Computed values

crystal; space group; functional; result
LuNiPH; P4/nmm; PBEsol; "ratio of the highest to the lowest resistivity by direction 1.36; phonon-limited resistivity at 300 K along the best direction 19.44 μΩ cm; resistivity at 300 K of a square wire 8 nm wide 31.2 μΩ cm"
KCuS; Pnma; r²SCAN+rVV10; formation energy -0.82 eV/atom
(NO2)H4F5; I-4; optB86b-vdW; formation energy -1.26 eV/atom
In5Se5Br3; P3m1; r²SCAN+rVV10; formation energy -0.76 eV/atom
GaLiO2; No. 141; r2SCAN; "hole mass in the heaviest direction 4.342 mₑ; holes' distance to the next band at their edge 0.03 eV"
Cs2NaRhCl6; Fm-3m; HSE06; calculated band gap 3.04 eV
BeRb2Se2; No. 72; r²SCAN+rVV10; volume 28.8 Å³/atom
NiP8; C2/m; HSE06; calculated least direct gap 1.54 eV
Pb3PtPd2Lu3; No. 189; r2SCAN; formation energy -0.77 eV/atom
CsLaGeTe4; P21; a switching path (energies and Berry phases in r²SCAN); ideal switching field 10.3 MV/cm
FeRhIr4; Cmmm; r2SCAN; volume 13.8 Å³/atom
CdBa2Se3; No. 62; Pollmann-Büttner model on r²SCAN+rVV10, with the ions' screening; "binding energy of the direct exciton with the ions' screening 0.0316 eV; radius of the direct exciton with the ions' screening 19.4 Å"
ScTlSe2; No. 166; r²SCAN+rVV10; "density 6.59 g/cm³; energy above competing phases -45 meV/atom; cohesive energy 4.45 eV/atom"
Er4Mg3Mo; I4/mmm; r2SCAN; volume 24.9 Å³/atom
BiPbLa6; No. 225; linear response in r²SCAN; electron-phonon coupling λ 1.45
ordered In0.5Ga0.5S; No. 31; r²SCAN+rVV10; volume 22.0 Å³/atom
Hg5TaHfTe; No. 129; r²SCAN+rVV10; net magnetic moment 0.00 μB/atom
K3OBr; No. 194; vdW-DF-cx; calculated band gap 0.90 eV
SnP3; R-3m; PBEsol; "mean linear thermal expansion at 300 K in the full quasi-harmonic approximation by PBEsol 11.8 10⁻⁶/K; share of the other modes' expansion at 300 K that stiffening modes cancel, by PBEsol 5 %"
WZnBa2O6; No. 225; r2SCAN; "density 7.67 g/cm³; energy above competing phases -17 meV/atom; cohesive energy 5.76 eV/atom"
TaBiSr2O6; No. 4; r2SCAN; "density 7.35 g/cm³; energy above competing phases 51 meV/atom; cohesive energy 5.84 eV/atom"
PaLiN2; No. 166; rev-vdW-DF2; formation energy -1.38 eV/atom
LuO(OH)·H2O; No. 4; r²SCAN+D4; volume 10.7 Å³/atom
Ni4ScNd; No. 216; r2SCAN; volume 14.6 Å³/atom
Pb2PoO6Te; No. 4; r2SCAN; "density 8.01 g/cm³; energy above competing phases 27 meV/atom; cohesive energy 3.87 eV/atom"
alpha-Ta2C; P-3m1; r²SCAN, Reuss's bound at 300 K; Reuss bulk modulus at 300 K by r2SCAN 267 GPa
LiICl6; No. 148; time-dependent LDA; main peak of electron energy loss by TDDFT 20.7 eV
CrNaTe2; No. 164; HSE06; calculated band gap 0.83 eV
PdNaH; No. 123; r2SCAN; "density 5.80 g/cm³; energy above competing phases 58 meV/atom; cohesive energy 2.72 eV/atom; states at Fermi level 0.13 per eV per atom"
Na3HTe; No. 194; r2SCAN; "density 3.10 g/cm³; energy above competing phases 24 meV/atom; cohesive energy 2.34 eV/atom"
Cs2Te·3H2O; No. 156; r2SCAN; net magnetic moment 0.00 μB/atom
Ta2PbO6; No. 162; r²SCAN+rVV10; net magnetic moment 0.00 μB/atom